According to WC, ordered AlP0.4As0.6 (No. 44) has a formation energy from the elements of -0.52 eV atom⁻¹.